Crystal	Symmetry	Method	Average DOS within approximately ±0.2 eV of the Fermi level [states/eV per atom]
nickel telluride (Ni₃Te₄)	R3̄m	HISS	0.473